Compound, Symmetry, Case, Functional, Remark, Result
zinc-blende boron monophosphide, No. 216, "H_i center, charge +1, no free-carrier scattering, 1e20 defects/cm³", r2SCAN + T-matrix and Boltzmann transport, "this method missed its lab check on dopants that give free carriers; rough, as an atom is too loosely held to be harmonic; its structure depends on the supercell's size", k_L (T = 200 K) 349 W/mK; k_L (T = 400 K) 159 W/mK; k_L (T = 600 K) 110 W/mK
bare Co(0001) slab, -, "reaction HfCl4 → HfCl3* + Cl* at a full inhibitor layer of acetic acid (bound by AcOH → C2H3O2* + ½ H2; 6.8 per nm²), 1.47 nm² cell", optB88-vdW//r2SCAN+rVV10, "not checked against measurements; the inhibitors move aside, over an unknown barrier", "ΔE, separated reactants → adsorbed products -1.15 eV"
Cu impurity at the hcp Ru (10-13)[1-210] symmetric tilt GB, -, 1.5 solute atoms per nm², PBEsol, the same calculation in r2SCAN missed its lab check, "segregation energy at the most favorable segregation site, referenced to the lowest-energy bulk Ru site (negative means segregation is favorable) -0.62 eV"
the reaction Nb(CH3O)2* → Nb(CH3O)* + CH3O* on Si-terminated NbSi2(10-12), -, -, rev-vdW-DF2, this method puts whole depositions too far uphill, Δ_rE for separately adsorbed species -0.32 eV
NiAl (nickel monoaluminide), No. 221, "Zr diffusing by the vacancy mechanism, on Al's site, paired with a vacancy of Al", r²SCAN, -, Bader charge of Zr in the lowest-energy configuration 1.53 e; Zr magnetic moment in the lowest-energy configuration 0.0 μB; ground-state relaxation volume 2.4 Å3; shortest Zr-Ni distance in the lowest-energy state 2.51 Å; shortest Zr-Al distance in the lowest-energy state 2.89 Å
O vacancy capturing one H in amorphous In-Zn-O (In:Zn = 2:1), -, "mean over sites, Fermi level at the conduction band minimum, against ½O2 and ½H2", r²SCAN, a learned potential made the glass; not checked against measurements, formation energy in charge state +1 2.42 eV
the gas-phase reaction CH3CH2I → C2H4 + HI, -, -, transition-state theory on PBE0-D3(BJ) with Lindemann falloff, the same calculation in ωB97M-V missed its lab check on main-group rates, log10 of the first-order rate constant in s⁻¹ at 300 °C under 100 Pa of N2 -5.9
monoclinic hafnium dioxide, No. 14, "H_i-H_i complex, charge -1, spin 1/2, about Ci symmetry, nucleus: O with 4 Hf at 2.10 to 2.26 Å and 1 H at 2.37 Å, 2.37 Å from the atom with the most spin, mean of 2 alike", DD-PBE0 on HSE06 geometries, this charge is never the stable one, ¹⁷O hyperfine coupling (A_xx + A_yy + A_zz)/3 -12.3 MHz; ¹⁷O dipolar hyperfine coupling T (A∥ = a_iso + 2T) -3.54 MHz; ¹⁷O quadrupolar coupling constant C_Q -0.92 MHz; net unpaired spin inside the atomic Voronoi polyhedron 0.027 electrons
Rh, Fm-3m, Ti on Rh's site, r²SCAN, the same calculation in PBEsol missed its lab check, "defect relaxation volume 1.1 Å3; dE_f/dε for biaxial strain in the (111) plane, tension positive -29 meV/%; formation energy change per unit tensile strain under [100] uniaxial stress -8 meV/%"
amorphous SiO2 with 4.1 OH per nm², -, "C atom (in a molecule with no bond to the surface; bonded to 3 H and N; one of 3 alike) of intact adsorbed NMe3, coverage 0.69 per nm²", r2SCAN+rVV10, "one small patch, and a learned potential made the glass; the surface is metastable, as it has a lower form; at best metastable, as a reacted form is lower", C-H bond length (min) 1.09 Å; largest bonded C–H distance 1.10 Å; C–N bond length 1.47 Å; height z (z = 0 at the top heavy atom of the adsorbate-free surface) 1.8 Å
an adlayer of atomic F on Si/Ti-terminated C54-TiSi2(131) (axes a < b < c), -, 1.11 nm² cell, r2SCAN+rVV10//rev-vdW-DF2, "not checked against measurements; the surface itself rearranges; at best metastable in rev-vdW-DF2; may be far too high, as forms that rebuild the surface were set aside", "mean formation energy per adsorbate at 18.1 per nm², against F2(g) -3.82 eV"
isolated neutral I–Tl diatomic system, -, "lowest electronic state found, relative to the separate atoms", scalar-relativistic PBE0, "not checked against measurements; lacks spin-orbit coupling, which matters here", E_int at R = 1.2 Å 154.1 eV; E_int at R = 1.3 Å 101.1 eV; E_int at R = 1.4 Å 66.87 eV; E_int at R = 1.5 Å 44.39 eV; E_int at R = 1.6 Å 29.30 eV; E_int at R = 1.8 Å 11.91 eV
amorphous InGaZnO4 with a low mass density of 5.53 g cm⁻³, -, "Ga atom (bonded to 5 O; 2.65 Å from the defect) at an O vacancy holding two H (charge +2; as one H on metal and a hydroxyl; the missing O was bonded to 1 Ga and 2 Zn; nearest metals Ga at 2.1 Å, Zn at 2.2 Å, Zn at 2.5 Å, Zn at 3.3 Å and Ga at 3.9 Å)", r²SCAN, "not checked against measurements; a learned potential made the glass; without the cell's charged background, about 0.2 eV higher per unit of positive charge; with the core hole its sign may differ", initial-state gallium 1s core-electron binding energy minus its mean value in the film without defects 0.30 eV; initial-state ΔBE(Ga 1s) vs. the same atom without the defect 0.28 eV
the gas-phase dissociative ionization e⁻ + Sc(SH)3 → Sc(SH)2 + SH⁺ + 2 e⁻, -, -, B2GP-PLYP-D3(BJ)//ωB97X-D3(BJ), not checked against measurements, thermodynamic threshold (T = 0 K) 14.31 eV
the aqueous oxidation of the Si-Si bond of SiH2(OH)-SiH2CH3 (a cluster model of carbon-doped silicon) by H2O2, -, "3 further explicit waters, etchant at 1 mol/L, multistep oxidation", DLPNO-CCSD(T)/CBS//B3LYP-D4 plus ωB97M-V/SMD solvation, this method missed its lab check, "activation free energy at 25 °C (largest rise from the reactants or any earlier minimum) 114.8 kJ/mol; log10 k (Eyring, per bond, k in s⁻¹, 25 °C, 1 M etchant) -7.3"
amorphous oxide with a metal composition of In:Ga:Zn = 2:1:1, -, "Zn atom (bonded to 4 O at 1.89 to 2.07 Å) (the higher in coupling of 2 such), defect-free, quenched sample 7", LAK on r2SCAN geometries, such values missed their lab check; a learned potential made the glass, C_Q (e²qQ/h) of ⁶⁷Zn 27.6 MHz
Mo in place of one Ir atom 2.2 Å below the stepped Ir(211) surface, -, -, RPBE on rescaled rev-vdW-DF2 geometries, the same calculation in rev-vdW-DF2 missed its lab check on pure metals, "substitution energy E_sub (Mo on the Ir site, elemental solid reference states) -1.36 eV; segregation energy ΔE_seg referenced to a like site 4.6 Å beneath the surface (negative values favour this site) -0.29 eV"
a free-standing (011) film of 8 cation layers cut from monoclinic (P21/c) ZrO2, -, with 3 NH3 taken up on each face per 38 Å² cell, one-shot HSE06 on r2SCAN+rVV10 orbitals and geometries, not checked against measurements; sensitive to the arrangement of H; the k-mesh can miss a band edge, IP (average of both sides) 4.91 eV; average electron affinity (EA) of the top and bottom surfaces 0.74 eV; calculated bandgap (counting any surface states) 4.2 eV
"β-Si3N4(0001) precovered with 6.0 F nm⁻² and 6.0 NH nm⁻², with a further 0.7 HF nm⁻² adsorbed", -, 1.50 nm² cell, r2SCAN+rVV10, from a provisional projection, average ICOHP of the F-H bonds for added F coordinated to 1 H -9.50 eV; average covalent bond order ICOBI between F and H for newly added F bonded to 1 H 0.67
HfSiO4 (hafnium orthosilicate), No. 141, "V_O-H_i complex, charge -2, spin 1/2, about C1 symmetry, nucleus: Hf with 1 H at 1.86 Å and 6 O at 2.20 to 2.64 Å, with the most spin", PBEsol on HSE06 geometries, -, net unpaired spin inside the atomic Voronoi polyhedron 0.326 electrons
the gas-phase reaction SiMe3(CF3) → SiMe3 + CF3, -, -, PBE0-D3(BJ), -, "interatomic distance from silicon to the carbon atom of the leaving ligand in the reactant 1.939 Å; Σ(Wiberg-Mayer bond orders) to the leaving ligand 0.79; compliance-based force constant of the bond that breaks 251 N/m; q_Bader(LG), reactant (LG = leaving group) -0.78 e; vertical bond dissociation energy, electronic energy only 400 kJ/mol"
gas-phase reaction SiH3OH → SiHOH + H2, -, -, transition-state theory on ωB97M-V//PBE0-D3(BJ) with Lindemann falloff, this method missed its lab check on main-group rates, log10 of the first-order rate constant in s⁻¹ at 300 °C under 100 Pa of N2 -11.2
P atom occupying an Ti site in amorphous Ti42C17N41, -, mean over sites, r²SCAN, not checked against measurements; a learned potential made the glass; sites were chosen for an easy hop of the host's atom, vacancy exchange barrier with a neighboring Ti vacancy 1.63 eV
a-Al2O3 slab with 7.2 surface OH per nm², -, "reaction SiMe3(NMe2) → SiMe3* + NMe2* (SiMe3(NMe2) = (dimethylamino)trimethylsilane), 1.11 nm² cell, gas at 10 Pa", transition-state theory on HSE06-D3(BJ)//r2SCAN+rVV10, r2SCAN+rVV10 missed its lab check on sticking probabilities; one patch of a glass that a learned potential made; the slab has a lower form; with estimated vibrations, "log k (base 10, k in s⁻¹) for the surface reaction from the adsorbed state at 250 °C -0.4"